Simulation summary

We ran ωB97M-V//ωB97X-D3(BJ) on the Mo(O)H2 + O⁺ + 2e⁻ channel in the electron ionization of gas-phase MoO2H2 (remark: not checked against measurements) and found that its reaction threshold energy from thermochemistry at 0 K is 20.07 eV. When a free-standing (110) film of 12 cation layers cut from zinc blende (F-43m) AlN (indexed on a 4.4 × 4.4 × 4.4 Å cell, bare) is calculated with HSE06 on r2SCAN+rVV10 geometries (remark: not checked against measurements; the k-mesh can miss a band edge), the E_ea relative to the bulk conduction-band edge (mean of both sides) is 2.34 eV. We ran LAK on r2SCAN geometries on an O atom (of a hydroxyl; neighbours Zn at 1.95 Å (which has 4 O), Zn at 1.95 Å (4 O), Zn at 2.35 Å (4 O); H at 0.970 Å; 0.97 Å from the defect) at interstitial H (charge +1; as a hydroxyl; nearest metals Zn at 2.3 Å, Zn at 2.4 Å, Zn at 2.5 Å, Zn at 2.8 Å and Zn at 3.2 Å) in amorphous Ga-Zn-O with Ga:Zn = 1:1 (remark: such values missed their lab check; a learned potential made the glass) and found that its C_Q(¹⁷O) is -6.77 MHz and its asymmetry parameter η of the electric field gradient tensor is 0.55. We ran r²SCAN on interstitial C next to interstitial H in 4H-SiC (P63mc) (4H polytype, charge +1, Cs symmetry) and found that its length of the defect's C-H bond is 1.092 angstrom and its total spin magnetic moment is 0 Bohr magnetons. We ran LAK on r2SCAN geometries on an O atom (bonded to 3 In and 1 Zn at 1.97 to 2.51 Å) in amorphous In-Ga-Zn oxide (In:Ga:Zn = 3:1:1) (defect-free, quenched sample 1) (remark: such values missed their lab check; a learned potential made the glass; the sign means little, as η is near 1) and found that its C_Q(¹⁷O) is -2.22 MHz. We ran r2SCAN+rVV10 on the reaction Ge-S + HF → Ge-F + H-S of one molecule with one Ge-S bond in amorphous GeS2 (at one 2.26 Å bond picked as typical, with the attacked Ge bonded to 4 S, and the leaving S to 2 Ge at an angle of 82° to the bond, at the transition state) (remark: a learned potential made the glass) and found that its ν_imag (rest of the glass frozen) is 609 cm-1, its distance between the attacked Ge and the leaving S is 2.45 angstrom, its distance between the attacked Ge and the F of the molecule is 2.10 angstrom, its r(F_mol···H_transferred) is 1.39 angstrom and its S(leaving)–H(transferred) distance is 1.47 angstrom. When the gas-phase reaction Al(CH3CH(CH3)O)(N(CH3)2)2 → Al(N(CH3)2)2 + CH3CH(CH3)O is calculated with rev-vdW-DF2//PBE0-D3(BJ) (remark: not checked against measurements), the enthalpy change for the reaction at 298 K is 454.1 kJ/mol. When H2 adsorbed on Al-terminated θ-CuAl2(001) precovered with 2.7 (Cp) per nm² (1.83 nm² cell) is calculated with rev-vdW-DF2, the adsorbate H–H bond length is 0.75 angstrom. When hydrogen interstitial solute in the (114)[1-10] symmetric tilt grain boundary of MoSi2 with the C11b structure (one solute atom per 0.81 nm²) is calculated with r²SCAN (remark: not checked against measurements; the host has moments that may be an artifact; the fracture surfaces are metastable), the free-surface minus interface segregation energy per solute atom (Rice-Wang, negative = embrittling), with the most stable site on either fracture surface is -0.70 eV, the solute-induced change in work of separation, with the solute at its most stable site on either fracture surface is -0.14 J m⁻² and the surface binding energy of the solute with respect to an interstitial site in bulk MoSi2, most stable site on either fracture surface, negative for binding is -1.59 eV. We ran RPBE ΔSCF on r2SCAN+rVV10 geometries on a C atom (bonded to H, O and 2 C) of intact adsorbed AlMe2(OiPr) on clean CoSi2(111) surface with Si–Co–Si trilayer termination (coverage 0.91 per nm²) (remark: its lab check passed, but had no case like this; at best metastable, as a reacted form is lower) and found that its carbon 1s electron binding energy below the Fermi level after calibration against a single experimental peak is 286.08 eV. We ran HISS on an O_i center in bixbyite indium(III) oxide (net spin 1 μB at charge -1 and 0 μB at charge -2) (remark: one charge is never the lowest (negative U); such values missed their lab check) and found that its E_abs for electron photoemission to the conduction band from q = -2 (vertical) is 2.42 eV. We ran HSE06 on the Sb_Ge-V_Ge complex in germanium (Ge) (net spin 1 μB at charge 0 and 2 μB at charge -1) (remark: the spin is unsure; depends on the cell's size; such values missed their lab check) and found that its full width at half maximum of the emission band at 0 K for electron capture at charge 0 is 0.06 eV. When the gas-phase reaction [BiI3]2 → 2 BiI3 is calculated with ωB97M(2)//PBE0-D3(BJ) (remark: not checked against measurements), the ΔH_diss at 298 K is 49.9 kJ/mol. We ran LAK on Hf2S (P63/mmc) (r2SCAN structure) and found that its ballistic-limit conductance per cross-sectional area, current crossing the (0001) plane is 0.250 ×10¹⁵ S/m², its ballistic-limit conductance per cross-sectional area, current crossing the (10-10) plane is 0.296 ×10¹⁵ S/m², its ballistic-limit conductance per cross-sectional area, current crossing the (11-20) plane is 0.299 ×10¹⁵ S/m² and its ballistic-limit conductance per cross-sectional area, current crossing the (10-11) plane is 0.298 ×10¹⁵ S/m². We ran r²SCAN on an In atom (bonded to 5 O; 2.72 Å from the defect) at an O vacancy (charge 0; the missing O was bonded to 3 In and 1 Zn; nearest metals In at 1.4 Å, In at 2.0 Å, In at 2.7 Å, Zn at 2.7 Å and Ga at 3.1 Å) in amorphous InGaZnO4 (cooled at 3 K/ps) (remark: such values missed their lab check, which had only other elements; a learned potential made the glass; it may ionize in a larger cell) and found that its C_Q (e²qQ/h) of ¹¹⁵In is 195 MHz and its asymmetry parameter η of the electric field gradient tensor is 0.10. We ran r2SCAN ΔSCF on an O atom (bonded to 1 W at 2.05 Å and 2 Zr at 2.14 to 2.19 Å; 2.6 Å from the defect's centre; 2.0 Å into the orthorhombic Hf0.5Zr0.5O2 from the electrode's outer plane that the polarization points towards) at H on O's site (1.1 Å outside the electrode's outer plane that the polarization points towards) in a stack of W(001)/o-Hf0.5Zr0.5O2/W(001) capacitor with an excess of 6.0 O/nm² (remark: atoms' shifts narrowly missed their lab check; one small model of the interface; the stack has a lower, rebuilt form; includes a wider rearrangement of the stack; the shift's zero is unsure by a few tenths of an eV) and found that its core-level O 1s binding-energy shift (relative to the mean line 3 to 5.5 Å from the metal in the orthorhombic Hf0.5Zr0.5O2 without the defect) is -0.29 eV. When *SiHF → *SiH + *F over Ir(111) is calculated with harmonic transition-state theory on optB88-vdW//rev-vdW-DF2 (remark: the same calculation in rev-vdW-DF2 missed its lab check on barriers), the log₁₀ of the forward rate constant k_f (s⁻¹) at 200 °C is 0.1, the log₁₀ of the forward rate constant k_f (s⁻¹) at 300 °C is 2.3, the log₁₀ of the forward rate constant k_f (s⁻¹) at 400 °C is 3.8 and the log10 of the reverse rate constant in s⁻¹ at 300 °C, per site at unit coverages is 12.3. We ran HSE06 on r2SCAN+rVV10 geometries on tetragonal P42/nmc HfO2 with Ce substituting 25% of the cations (stress-free, one quasi-random Hf24Ce8O64 cell) (remark: not checked against measurements; the tetragonal cell is distorted, and is tetragonal only on average) and found that its energy of the highest filled state with respect to the polar Pca2_1 phase's, with the anions as the alignment reference is -0.06 eV and its CBM position referenced to the CBM of the polar Pca21 phase, using anion alignment is -0.09 eV. When the gas-phase reaction InMe3 + NH3 → InMe2(NH2) + CH4 is calculated with transition-state theory on PBE0-D3(BJ) (remark: not checked against measurements; the barrier from the reactants' complex may be much higher), the log10(k′/s⁻¹), with k′ the pseudo-first-order rate constant at 100 Pa co-reactant and 200 °C is -4.3, the log10(k′/s⁻¹), with k′ the pseudo-first-order rate constant at 100 Pa co-reactant and 300 °C is -3.1 and the log10(k′/s⁻¹), with k′ the pseudo-first-order rate constant at 100 Pa co-reactant and 400 °C is -2.2. When PF3/CoAl(110) with mixed Al/Co termination is calculated with rev-vdW-DF2, the shortest interfacial P–Co bond, adsorbate P to surface Co is 2.04 angstrom and the length of the F–P bond in the adsorbed state is 1.59 angstrom. When interstitial Pt in alpha-quartz SiO2 (P3221) (in its lowest form at each charge) is calculated with HSE06 (remark: not checked against measurements), the lowest eigenvalue of the elastic dipole tensor in charge state 0 (positive for lattice expansion) is 0.7 eV, the median of the three elastic dipole tensor eigenvalues for the defect with charge 0 (positive when the crystal tends to expand) is 6.1 eV and the P_1 in the 0 charge state (elastic dipole principal values ordered P_1 ≥ P_2 ≥ P_3, positive for dilatation of the crystal) is 7.9 eV. When the reaction O-H* + Ru(EtCp)2 → O-Ru(EtCp)* + EtCpH (Ru(EtCp)2 = bis(ethylcyclopentadienyl)ruthenium) at a full inhibitor layer of butanal (bound by butanal + H* → C4H9O*; 3.0 per nm²) on hydroxylated monoclinic ZrO2(-111) with 4.5 bridging OH nm⁻² (1.33 nm² cell, gas at 10 Pa) is calculated with transition-state theory on ωB97M-V//r2SCAN+rVV10 (remark: not checked against measurements; from a constrained structure, not a true saddle; the final products' energy is unknown; with estimated vibrations), the common logarithm of the net per-site reaction rate in s⁻¹ at 150 °C, competition from other reactions ignored is -43.1, the common logarithm of the net per-site reaction rate in s⁻¹ at 250 °C, competition from other reactions ignored is -35.2 and the common logarithm of the net per-site reaction rate in s⁻¹ at 350 °C, competition from other reactions ignored is -29.9. When near-interface Al_In plus H in an a-HfO2/a-In3GaZn2O8 stack (1.5 Å into the amorphous In3GaZn2O8 from interface 1) is calculated with r²SCAN (remark: one site in one model; the passivant doesn't stay bonded at the defect; its depth differs with its charge; not checked against measurements), the energy released on binding a free H atom, with the defect in charge state +1 both before and after is 4.71 eV, the H binding energy with E_F at the valence band edge of a-In3GaZn2O8 (free-atom reference, positive = bound) is 4.57 eV, the energy released on binding a free H atom, with the Fermi level at mid-gap of amorphous In3GaZn2O8 is 3.98 eV and the hydrogen binding energy (positive when bound, relative to the free atom) for E_F at the bottom of the conduction band of amorphous In3GaZn2O8 is 3.39 eV. We ran r²SCAN on indium phosphide (InP) (F-43m) (under a constant hydrostatic tension of 2 GPa, in tension along [111], other stresses relaxed, stress and strain counted from the hydrostatic state) and found that its H(ε = 1%) − H(ε = 0) in tension is 0.9 meV per atom, its H(ε = 2.5%) − H(ε = 0) in tension is 5.4 meV per atom, its H(ε = 5%) − H(ε = 0) in tension is 21.2 meV per atom, its H(ε = 7.5%) − H(ε = 0) in tension is 46.1 meV per atom, its H(ε = 10%) − H(ε = 0) in tension is 78.6 meV per atom and its H(ε = 12.5%) − H(ε = 0) in tension is 116.6 meV per atom.